Relaxed structures from a DFT study of SiHCl3 adsorbed on θ-TaN(0001), with a full layer of NH in the places of the next N

They can include metastable forms and reference structures, such as a clean host or a free molecule. Learned potentials proposed many of the starting structures, and made any amorphous part.

A slab (Cl3H13N48SiTa48), relaxed in r2SCAN+rVV10 with the first 36 atoms held:
113
Lattice="10.1499 0 0 -5.0749 8.79 0 0 0 32" pbc="T T F"
Ta 0 0 5
Ta 5.075 0 5
Ta 2.537 1.465 5
Ta 7.612 1.465 5
Ta 0 2.93 5
Ta 5.075 2.93 5
Ta -2.537 4.395 5
Ta 2.537 4.395 5
Ta 0 5.86 5
Ta 5.075 5.86 5
Ta -2.537 7.325 5
Ta 2.537 7.325 5
N 3.383 0 6.44
N 8.458 0 6.44
N 0.846 1.465 6.44
N 5.921 1.465 6.44
N -1.692 2.93 6.44
N 3.383 2.93 6.44
N 0.846 4.395 6.44
N 5.921 4.395 6.44
N -1.692 5.86 6.44
N 3.383 5.86 6.44
N -4.229 7.325 6.44
N 0.846 7.325 6.44
Ta 0 0 7.88
Ta 5.075 0 7.88
Ta 2.537 1.465 7.88
Ta 7.612 1.465 7.88
Ta 0 2.93 7.88
Ta 5.075 2.93 7.88
Ta -2.537 4.395 7.88
Ta 2.537 4.395 7.88
Ta 0 5.86 7.88
Ta 5.075 5.86 7.88
Ta -2.537 7.325 7.88
Ta 2.537 7.325 7.88
N 3.383 -0.001 9.313
N 8.458 -0.001 9.313
N 0.845 1.464 9.313
N 5.92 1.464 9.313
N -1.692 2.929 9.313
N 3.383 2.929 9.313
N 0.845 4.394 9.313
N 5.92 4.394 9.313
N -1.692 5.859 9.313
N 3.383 5.859 9.313
N -4.229 7.324 9.313
N 0.845 7.324 9.313
Ta 2.536 1.463 10.77
Ta 7.611 1.464 10.77
Ta -0.001 2.929 10.77
Ta 5.074 2.928 10.77
Ta 2.537 4.393 10.77
Ta 7.611 4.394 10.77
Ta -0.001 5.858 10.77
Ta 5.074 5.858 10.77
Ta -2.539 7.323 10.77
Ta 2.537 7.323 10.77
Ta -0.001 8.788 10.77
Ta 5.074 8.788 10.77
N 0.845 1.464 12.175
N 5.92 1.464 12.175
N 3.382 2.929 12.175
N 8.457 2.929 12.175
N 0.846 4.394 12.175
N 5.92 4.394 12.176
N -1.692 5.859 12.176
N 3.383 5.859 12.175
N 0.845 7.324 12.174
N 5.92 7.324 12.176
N -1.693 8.789 12.175
N 3.383 8.789 12.174
Ta 2.535 1.463 13.637
Ta 7.611 1.463 13.637
Ta -0.001 2.929 13.637
Ta 5.073 2.927 13.636
Ta 2.537 4.392 13.637
Ta 7.611 4.394 13.639
Ta -0.001 5.858 13.636
Ta 5.074 5.858 13.639
Ta -2.539 7.323 13.639
Ta 2.537 7.324 13.636
Ta -0.001 8.787 13.637
Ta 5.073 8.789 13.636
N 3.385 0.003 14.869
N 8.459 0 14.871
N 0.846 1.466 14.871
N 5.921 1.466 14.871
N -1.69 2.928 14.869
N 3.384 2.931 14.871
N 0.846 4.396 14.871
N 5.92 4.393 14.87
N -1.689 5.861 14.871
N 3.381 5.861 14.869
N -4.231 7.328 14.87
N 0.846 7.326 14.871
H 3.394 0.016 15.88
H 8.463 0.004 15.883
H 0.85 1.469 15.883
H 5.925 1.474 15.883
H -1.684 2.927 15.88
H 3.389 2.938 15.883
H 0.847 4.402 15.883
H 5.913 4.385 15.881
H -1.669 5.867 15.882
H 3.378 5.869 15.879
H -4.238 7.347 15.881
H 0.848 7.33 15.883
Cl -2.399 4.207 18.215
Cl 4.834 5.784 18.236
Cl -2.491 7.523 18.203
Si 6.755 5.841 18.893
H 6.769 5.847 20.359

A slab (Cl3H13N48SiTa48), relaxed in r2SCAN+rVV10 with the first 36 atoms held:
113
Lattice="10.1499 0 0 -5.0749 8.79 0 0 0 32" pbc="T T F"
Ta 0 0 5
Ta 5.075 0 5
Ta 2.537 1.465 5
Ta 7.612 1.465 5
Ta 0 2.93 5
Ta 5.075 2.93 5
Ta -2.537 4.395 5
Ta 2.537 4.395 5
Ta 0 5.86 5
Ta 5.075 5.86 5
Ta -2.537 7.325 5
Ta 2.537 7.325 5
N 3.383 0 6.44
N 8.458 0 6.44
N 0.846 1.465 6.44
N 5.921 1.465 6.44
N -1.692 2.93 6.44
N 3.383 2.93 6.44
N 0.846 4.395 6.44
N 5.921 4.395 6.44
N -1.692 5.86 6.44
N 3.383 5.86 6.44
N -4.229 7.325 6.44
N 0.846 7.325 6.44
Ta 0 0 7.88
Ta 5.075 0 7.88
Ta 2.537 1.465 7.88
Ta 7.612 1.465 7.88
Ta 0 2.93 7.88
Ta 5.075 2.93 7.88
Ta -2.537 4.395 7.88
Ta 2.537 4.395 7.88
Ta 0 5.86 7.88
Ta 5.075 5.86 7.88
Ta -2.537 7.325 7.88
Ta 2.537 7.325 7.88
N 3.383 -0.001 9.313
N 8.458 0 9.313
N 0.845 1.464 9.313
N 5.92 1.464 9.313
N -1.692 2.93 9.313
N 3.383 2.929 9.313
N 0.846 4.394 9.313
N 5.92 4.395 9.313
N -1.692 5.86 9.313
N 3.383 5.86 9.313
N -4.229 7.324 9.313
N 0.846 7.325 9.313
Ta 2.537 1.463 10.77
Ta 7.611 1.464 10.77
Ta -0.001 2.929 10.77
Ta 5.074 2.929 10.77
Ta 2.537 4.394 10.77
Ta 7.612 4.394 10.77
Ta 0 5.859 10.77
Ta 5.074 5.859 10.771
Ta -2.538 7.323 10.77
Ta 2.537 7.324 10.77
Ta -0.001 8.789 10.77
Ta 5.074 8.788 10.77
N 8.457 0 12.175
N 0.845 1.464 12.175
N 5.92 1.465 12.175
N -1.692 2.93 12.175
N 3.382 2.928 12.175
N 0.846 4.394 12.175
N 5.92 4.394 12.176
N -1.691 5.859 12.174
N 3.383 5.859 12.176
N 0.846 7.325 12.175
N 5.92 7.324 12.176
N -1.692 8.788 12.175
Ta 2.535 1.461 13.637
Ta 7.61 1.466 13.637
Ta -0.001 2.928 13.639
Ta 5.073 2.929 13.638
Ta -2.538 4.394 13.636
Ta 2.537 4.393 13.637
Ta 0.002 5.858 13.637
Ta 5.074 5.858 13.642
Ta -2.538 7.322 13.637
Ta 2.538 7.324 13.637
Ta -0.001 8.788 13.639
Ta 5.073 8.788 13.636
N 3.384 0 14.873
N 8.457 0.005 14.868
N 0.846 1.465 14.872
N 5.921 1.467 14.873
N -1.691 2.932 14.872
N 3.382 2.928 14.869
N 0.847 4.396 14.872
N 5.924 4.394 14.87
N -1.687 5.86 14.868
N 3.381 5.861 14.871
N -4.227 7.329 14.871
N 0.847 7.326 14.873
H 3.384 0.004 15.885
H 8.46 0.02 15.879
H 0.848 1.468 15.884
H 5.925 1.475 15.885
H -1.69 2.94 15.884
H 3.377 2.929 15.88
H 0.853 4.403 15.884
H 5.939 4.383 15.881
H -1.677 5.86 15.878
H 3.365 5.866 15.882
H 0.853 7.329 15.885
H -4.213 7.354 15.881
Cl 4.303 4.193 18.224
Cl -3.099 6.057 18.247
Cl 4.067 7.507 18.229
Si 5.134 5.916 18.905
H 5.124 5.913 20.371

A slab (Cl3H13N48SiTa48), relaxed in r2SCAN+rVV10 with the first 36 atoms held:
113
Lattice="10.1499 0 0 -5.0749 8.79 0 0 0 32" pbc="T T F"
Ta 0 0 5
Ta 5.075 0 5
Ta 2.537 1.465 5
Ta 7.612 1.465 5
Ta 0 2.93 5
Ta 5.075 2.93 5
Ta -2.537 4.395 5
Ta 2.537 4.395 5
Ta 0 5.86 5
Ta 5.075 5.86 5
Ta -2.537 7.325 5
Ta 2.537 7.325 5
N 3.383 0 6.44
N 8.458 0 6.44
N 0.846 1.465 6.44
N 5.921 1.465 6.44
N -1.692 2.93 6.44
N 3.383 2.93 6.44
N 0.846 4.395 6.44
N 5.921 4.395 6.44
N -1.692 5.86 6.44
N 3.383 5.86 6.44
N -4.229 7.325 6.44
N 0.846 7.325 6.44
Ta 0 0 7.88
Ta 5.075 0 7.88
Ta 2.537 1.465 7.88
Ta 7.612 1.465 7.88
Ta 0 2.93 7.88
Ta 5.075 2.93 7.88
Ta -2.537 4.395 7.88
Ta 2.537 4.395 7.88
Ta 0 5.86 7.88
Ta 5.075 5.86 7.88
Ta -2.537 7.325 7.88
Ta 2.537 7.325 7.88
N 3.383 -0.001 9.313
N 8.458 -0.001 9.313
N 0.845 1.464 9.313
N 5.92 1.464 9.313
N -1.692 2.929 9.313
N 3.383 2.929 9.313
N 0.845 4.394 9.313
N 5.92 4.394 9.313
N -1.692 5.859 9.313
N 3.383 5.86 9.313
N -4.229 7.324 9.313
N 0.845 7.324 9.313
Ta 2.537 1.463 10.77
Ta 7.611 1.463 10.77
Ta -0.001 2.929 10.77
Ta 5.074 2.928 10.77
Ta 2.537 4.394 10.77
Ta 7.612 4.394 10.77
Ta -0.001 5.859 10.77
Ta 5.074 5.859 10.77
Ta -2.538 7.324 10.77
Ta 2.537 7.324 10.77
Ta -0.001 8.788 10.77
Ta 5.074 8.788 10.77
N 0.845 1.464 12.175
N 5.92 1.464 12.175
N 3.383 2.929 12.175
N 8.458 2.929 12.175
N 0.845 4.394 12.175
N 5.92 4.394 12.175
N -1.692 5.859 12.175
N 3.383 5.859 12.175
N 0.845 7.324 12.175
N 5.92 7.324 12.175
N -1.692 8.789 12.175
N 3.383 8.789 12.175
Ta 2.536 1.463 13.639
Ta 7.611 1.463 13.636
Ta -0.001 2.928 13.638
Ta 5.073 2.927 13.638
Ta 2.536 4.393 13.636
Ta 7.612 4.393 13.638
Ta -0.001 5.858 13.639
Ta 5.073 5.859 13.638
Ta -2.538 7.323 13.636
Ta 2.536 7.323 13.638
Ta -0.001 8.788 13.639
Ta 5.074 8.788 13.639
N 3.384 0.001 14.872
N 8.459 0.001 14.872
N 0.846 1.466 14.873
N 5.923 1.465 14.87
N -1.692 2.929 14.87
N 3.382 2.932 14.87
N 0.846 4.396 14.872
N 5.921 4.396 14.869
N -1.692 5.862 14.87
N 3.382 5.86 14.87
N -4.227 7.326 14.87
N 0.846 7.326 14.873
H 3.385 0.003 15.884
H 8.459 0.011 15.884
H 0.849 1.472 15.885
H 5.934 1.474 15.881
H 3.385 2.946 15.881
H 8.455 2.929 15.881
H 0.854 4.401 15.884
H 5.925 4.404 15.88
H -1.695 5.872 15.882
H 3.384 5.857 15.881
H -4.217 7.328 15.882
H 0.85 7.331 15.885
Cl 4.949 2.706 18.267
Cl -2.325 4.363 18.266
Cl 4.954 6.025 18.266
Si 5.909 4.365 18.941
H 5.909 4.366 20.407

A slab (Cl3H13N48SiTa48), relaxed in r2SCAN+rVV10 with the first 36 atoms held:
113
Lattice="10.1499 0 0 -5.0749 8.79 0 0 0 32" pbc="T T F"
Ta 0 0 5
Ta 5.075 0 5
Ta 2.537 1.465 5
Ta 7.612 1.465 5
Ta 0 2.93 5
Ta 5.075 2.93 5
Ta -2.537 4.395 5
Ta 2.537 4.395 5
Ta 0 5.86 5
Ta 5.075 5.86 5
Ta -2.537 7.325 5
Ta 2.537 7.325 5
N 3.383 0 6.44
N 8.458 0 6.44
N 0.846 1.465 6.44
N 5.921 1.465 6.44
N -1.692 2.93 6.44
N 3.383 2.93 6.44
N 0.846 4.395 6.44
N 5.921 4.395 6.44
N -1.692 5.86 6.44
N 3.383 5.86 6.44
N -4.229 7.325 6.44
N 0.846 7.325 6.44
Ta 0 0 7.88
Ta 5.075 0 7.88
Ta 2.537 1.465 7.88
Ta 7.612 1.465 7.88
Ta 0 2.93 7.88
Ta 5.075 2.93 7.88
Ta -2.537 4.395 7.88
Ta 2.537 4.395 7.88
Ta 0 5.86 7.88
Ta 5.075 5.86 7.88
Ta -2.537 7.325 7.88
Ta 2.537 7.325 7.88
N 3.383 0 9.313
N 8.458 -0.001 9.313
N 0.845 1.465 9.313
N 5.92 1.464 9.313
N -1.692 2.93 9.313
N 3.383 2.929 9.313
N 0.845 4.395 9.313
N 5.92 4.394 9.313
N -1.692 5.859 9.313
N 3.383 5.86 9.313
N -4.229 7.324 9.313
N 0.846 7.324 9.313
Ta 2.537 1.463 10.77
Ta 7.611 1.464 10.77
Ta -0.001 2.929 10.77
Ta 5.074 2.928 10.77
Ta 2.537 4.393 10.77
Ta 7.611 4.394 10.77
Ta -0.001 5.859 10.77
Ta 5.074 5.859 10.77
Ta -2.538 7.324 10.77
Ta 2.537 7.324 10.77
Ta -0.001 8.789 10.77
Ta 5.074 8.789 10.77
N 8.458 -0.001 12.175
N 0.845 1.464 12.175
N 5.92 1.464 12.175
N 3.382 2.928 12.175
N 8.457 2.93 12.175
N 0.845 4.394 12.175
N 5.92 4.394 12.175
N -1.692 5.859 12.175
N 3.383 5.859 12.175
N 0.846 7.324 12.175
N 5.92 7.324 12.175
N -1.692 8.789 12.175
Ta 2.536 1.462 13.64
Ta 7.611 1.464 13.637
Ta -0.002 2.929 13.637
Ta 5.073 2.928 13.638
Ta 2.536 4.392 13.638
Ta 7.611 4.394 13.64
Ta 0 5.858 13.637
Ta 5.073 5.857 13.636
Ta -2.538 7.323 13.636
Ta 2.537 7.323 13.64
Ta -0.001 8.788 13.638
Ta 5.073 8.789 13.636
N 3.385 0 14.871
N 8.459 0.003 14.87
N 0.844 1.467 14.87
N 5.921 1.466 14.872
N -1.691 2.931 14.873
N 3.384 2.931 14.873
N 0.846 4.396 14.872
N 5.92 4.395 14.871
N -1.689 5.862 14.87
N 3.384 5.859 14.871
N -4.229 7.326 14.867
N 0.846 7.326 14.873
H 8.469 0.018 15.881
H 0.837 1.471 15.882
H 5.925 1.472 15.883
H -1.686 2.934 15.885
H 3.389 2.939 15.885
H 0.849 4.402 15.884
H 5.913 4.403 15.882
H -1.682 5.878 15.882
H 3.394 5.858 15.882
H -4.225 7.33 15.877
H 0.847 7.332 15.885
H -1.683 8.786 15.882
Cl 1.812 0.24 18.259
Cl -3.267 5.711 18.258
Cl 4.011 7.372 18.26
Si -4.223 7.371 18.933
H -4.222 7.371 20.399

A slab (Cl3H13N48SiTa48), relaxed in r2SCAN+rVV10 with the first 36 atoms held:
113
Lattice="10.1499 0 0 -5.0749 8.79 0 0 0 32" pbc="T T F"
Ta 0 0 5
Ta 5.075 0 5
Ta 2.537 1.465 5
Ta 7.612 1.465 5
Ta 0 2.93 5
Ta 5.075 2.93 5
Ta -2.537 4.395 5
Ta 2.537 4.395 5
Ta 0 5.86 5
Ta 5.075 5.86 5
Ta -2.537 7.325 5
Ta 2.537 7.325 5
N 3.383 0 6.44
N 8.458 0 6.44
N 0.846 1.465 6.44
N 5.921 1.465 6.44
N -1.692 2.93 6.44
N 3.383 2.93 6.44
N 0.846 4.395 6.44
N 5.921 4.395 6.44
N -1.692 5.86 6.44
N 3.383 5.86 6.44
N -4.229 7.325 6.44
N 0.846 7.325 6.44
Ta 0 0 7.88
Ta 5.075 0 7.88
Ta 2.537 1.465 7.88
Ta 7.612 1.465 7.88
Ta 0 2.93 7.88
Ta 5.075 2.93 7.88
Ta -2.537 4.395 7.88
Ta 2.537 4.395 7.88
Ta 0 5.86 7.88
Ta 5.075 5.86 7.88
Ta -2.537 7.325 7.88
Ta 2.537 7.325 7.88
N 8.458 0 9.312
N 0.845 1.465 9.313
N 5.92 1.464 9.313
N -1.692 2.93 9.312
N 3.383 2.93 9.312
N 0.845 4.396 9.314
N 5.921 4.395 9.312
N -1.692 5.86 9.314
N 3.384 5.859 9.313
N -4.228 7.325 9.314
N 0.844 7.323 9.314
N -1.693 8.788 9.314
Ta 0 0.001 10.77
Ta 2.535 1.464 10.768
Ta 7.609 1.463 10.768
Ta -0.002 2.932 10.768
Ta 5.074 2.926 10.768
Ta -2.537 4.396 10.766
Ta 2.538 4.396 10.77
Ta -0.002 5.859 10.776
Ta 5.077 5.86 10.768
Ta -2.538 7.323 10.775
Ta 2.537 7.322 10.768
Ta -0.003 8.785 10.77
N 8.457 0 12.172
N 0.839 1.471 12.172
N 5.915 1.457 12.173
N 3.383 2.93 12.172
N 8.453 2.931 12.172
N 0.842 4.403 12.182
N 5.923 4.391 12.172
N -1.69 5.864 12.179
N 3.391 5.858 12.172
N -4.222 7.326 12.182
N 0.843 7.316 12.179
N -1.699 8.784 12.178
Ta 0.002 0.003 13.638
Ta 2.527 1.467 13.626
Ta 7.604 1.465 13.636
Ta -0.013 2.946 13.64
Ta 5.078 2.923 13.636
Ta 2.538 4.399 13.638
Ta 7.605 4.384 13.623
Ta 5.095 5.857 13.64
Ta 2.543 7.318 13.627
Ta -0.011 8.772 13.639
Ta -0.011 5.854 13.668
Ta -2.538 7.313 13.667
N 3.37 0.033 14.849
N 8.458 0.002 14.858
N 0.844 1.469 14.859
N 5.917 1.46 14.863
N 3.383 2.932 14.858
N 8.452 2.919 14.86
N 0.863 4.385 14.865
N 5.912 4.385 14.859
N 3.387 5.861 14.859
N 0.879 7.331 14.85
N 5.902 7.335 14.864
N -1.651 5.932 15.184
H -2.152 5.057 15.493
H 3.357 0.085 15.861
H 0.859 1.468 15.873
H 5.92 1.464 15.877
H 3.376 2.933 15.871
H 8.436 2.933 15.876
H 0.864 4.406 15.88
H 5.933 4.379 15.875
H 3.381 5.873 15.873
H -4.232 7.35 15.88
H 0.929 7.344 15.862
H 3.388 8.786 15.871
H -0.666 7.651 16.735
Si -1.4 6.391 16.944
Cl -2.493 4.523 17.629
Cl 0.358 5.608 17.904
Cl -2.955 7.539 17.896

A slab (Cl3H13N48SiTa48), relaxed in rev-vdW-DF2 with the first 36 atoms held:
113
Lattice="10.1844 0 0 -5.0922 8.8199 0 0 0 32.1088" pbc="T T F"
Ta 0 0 5.017
Ta 5.092 0 5.017
Ta 2.546 1.47 5.017
Ta 7.638 1.47 5.017
Ta 0 2.94 5.017
Ta 5.092 2.94 5.017
Ta -2.546 4.41 5.017
Ta 2.546 4.41 5.017
Ta 0 5.88 5.017
Ta 5.092 5.88 5.017
Ta -2.546 7.35 5.017
Ta 2.546 7.35 5.017
N 3.394 0 6.462
N 8.487 0 6.462
N 0.849 1.47 6.462
N 5.941 1.47 6.462
N -1.698 2.94 6.462
N 3.395 2.94 6.462
N 0.849 4.41 6.462
N 5.941 4.41 6.462
N -1.698 5.88 6.462
N 3.394 5.88 6.462
N -4.243 7.35 6.462
N 0.849 7.35 6.462
Ta 0 0 7.907
Ta 5.092 0 7.907
Ta 2.546 1.47 7.907
Ta 7.638 1.47 7.907
Ta 0 2.94 7.907
Ta 5.092 2.94 7.907
Ta -2.546 4.41 7.907
Ta 2.546 4.41 7.907
Ta 0 5.88 7.907
Ta 5.092 5.88 7.907
Ta -2.546 7.35 7.907
Ta 2.546 7.35 7.907
N 3.395 0 9.345
N 8.487 0 9.345
N 0.848 1.47 9.345
N 5.941 1.47 9.345
N -1.697 2.94 9.345
N 3.394 2.94 9.345
N 0.849 4.41 9.345
N 5.941 4.41 9.345
N -1.697 5.88 9.345
N 3.395 5.88 9.345
N -4.244 7.35 9.345
N 0.849 7.35 9.345
Ta 0 -0.001 10.806
Ta 2.545 1.469 10.807
Ta 7.638 1.469 10.806
Ta 0 2.939 10.807
Ta 5.091 2.939 10.806
Ta -2.546 4.409 10.806
Ta 2.546 4.409 10.807
Ta 0 5.879 10.806
Ta 5.092 5.879 10.806
Ta -2.547 7.349 10.806
Ta 2.546 7.349 10.806
Ta -0.001 8.819 10.806
N 3.395 0 12.216
N 8.487 0 12.215
N 0.848 1.47 12.216
N 5.941 1.47 12.215
N -1.698 2.94 12.216
N 3.395 2.94 12.216
N 0.849 4.41 12.216
N 5.941 4.41 12.216
N -1.697 5.88 12.216
N 3.395 5.88 12.216
N -4.244 7.35 12.216
N 0.849 7.35 12.215
Ta 10.183 0 13.681
Ta 2.545 1.469 13.683
Ta 7.637 1.469 13.682
Ta 0 2.94 13.683
Ta 5.091 2.938 13.681
Ta -2.546 4.41 13.682
Ta 2.546 4.408 13.683
Ta 0 5.879 13.681
Ta 5.092 5.878 13.682
Ta -2.547 7.349 13.682
Ta 2.546 7.349 13.682
Ta 0 8.819 13.682
N 3.397 0.002 14.922
N 8.488 0.001 14.922
N 0.849 1.471 14.924
N 5.942 1.471 14.922
N -1.696 2.939 14.922
N 3.396 2.941 14.924
N 0.849 4.412 14.924
N 5.942 4.408 14.92
N -1.695 5.883 14.92
N 3.394 5.882 14.922
N -4.245 7.352 14.92
N 0.849 7.351 14.922
H 3.409 0.004 15.943
H 8.491 0.006 15.944
H 0.849 1.475 15.946
H 5.945 1.477 15.944
H 3.401 2.944 15.946
H 8.483 2.938 15.942
H 0.853 4.42 15.946
H 5.938 4.401 15.94
H -1.677 5.888 15.94
H 3.396 5.896 15.943
H -4.25 7.369 15.94
H 0.852 7.356 15.944
Cl -2.031 4.488 18.374
Cl 4.94 5.402 18.373
Cl -2.847 7.727 18.37
Si -3.374 5.873 19.054
H -3.374 5.875 20.529

A slab (Cl3H13N48SiTa48), relaxed in vdW-DF2 with the first 36 atoms held:
113
Lattice="10.427 0 0 -5.2135 9.03 0 0 0 32.8736" pbc="T T F"
Ta 0 0 5.137
Ta 5.214 0 5.137
Ta 2.606 1.505 5.137
Ta 7.82 1.505 5.137
Ta 0 3.01 5.137
Ta 5.214 3.01 5.137
Ta -2.606 4.515 5.137
Ta 2.606 4.515 5.137
Ta 0 6.02 5.137
Ta 5.213 6.02 5.137
Ta -2.606 7.525 5.137
Ta 2.606 7.525 5.137
N 3.475 0 6.616
N 8.689 0 6.616
N 0.869 1.505 6.616
N 6.083 1.505 6.616
N -1.738 3.01 6.616
N 3.475 3.01 6.616
N 0.869 4.515 6.616
N 6.083 4.515 6.616
N -1.738 6.02 6.616
N 3.475 6.02 6.616
N -4.345 7.525 6.616
N 0.869 7.525 6.616
Ta 0 0 8.095
Ta 5.214 0 8.095
Ta 2.606 1.505 8.095
Ta 7.82 1.505 8.095
Ta 0 3.01 8.095
Ta 5.214 3.01 8.095
Ta -2.606 4.515 8.095
Ta 2.606 4.515 8.095
Ta 0 6.02 8.095
Ta 5.213 6.02 8.095
Ta -2.606 7.525 8.095
Ta 2.606 7.525 8.095
N 3.475 -0.001 9.566
N 8.689 -0.001 9.566
N 0.868 1.505 9.566
N 6.082 1.504 9.566
N -1.738 3.009 9.566
N 3.475 3.009 9.566
N 0.869 4.514 9.566
N 6.082 4.514 9.566
N -1.738 6.019 9.566
N 3.475 6.019 9.566
N -4.345 7.525 9.566
N 0.869 7.525 9.566
Ta 2.606 1.504 11.065
Ta 7.819 1.504 11.065
Ta -0.001 3.009 11.065
Ta 5.213 3.009 11.065
Ta 2.606 4.514 11.065
Ta 7.82 4.514 11.065
Ta -0.001 6.019 11.065
Ta 5.213 6.019 11.065
Ta -2.608 7.524 11.065
Ta 2.606 7.524 11.065
Ta -0.001 9.029 11.065
Ta 5.213 9.029 11.065
N 8.688 -0.001 12.506
N 0.868 1.505 12.507
N 6.082 1.504 12.506
N -1.739 3.009 12.507
N 3.475 3.009 12.507
N 0.869 4.514 12.507
N 6.082 4.514 12.506
N -1.738 6.019 12.506
N 3.476 6.019 12.507
N 0.869 7.524 12.506
N 6.081 7.524 12.506
N -1.739 9.029 12.507
Ta 10.425 -0.001 14.009
Ta 2.605 1.503 14.012
Ta 7.819 1.503 14.01
Ta -0.001 3.009 14.012
Ta 5.212 3.007 14.009
Ta -2.607 4.514 14.01
Ta 2.607 4.513 14.012
Ta 0 6.018 14.009
Ta 5.213 6.017 14.01
Ta -2.609 7.523 14.01
Ta 2.606 7.523 14.01
Ta -0.001 9.028 14.011
N 3.477 0.001 15.261
N 8.69 0 15.26
N 0.869 1.505 15.262
N 6.083 1.506 15.26
N -1.738 3.009 15.26
N 3.477 3.01 15.262
N 0.869 4.516 15.262
N 6.083 4.512 15.256
N -1.735 6.022 15.257
N 3.475 6.021 15.26
N 0.869 7.526 15.261
N 6.08 7.526 15.257
H 3.484 -0.001 16.278
H 8.692 0.003 16.278
H 0.867 1.507 16.279
H 6.085 1.51 16.278
H 3.481 3.011 16.279
H 8.684 3.009 16.277
H 0.871 4.523 16.279
H 6.075 4.5 16.272
H -1.717 6.025 16.273
H 3.478 6.032 16.277
H -4.353 7.544 16.272
H 0.87 7.528 16.278
Cl -2.093 4.59 18.744
Cl -2.995 7.846 18.744
Cl 5.063 5.437 18.754
Si 6.945 5.958 19.43
H 6.95 5.96 20.893
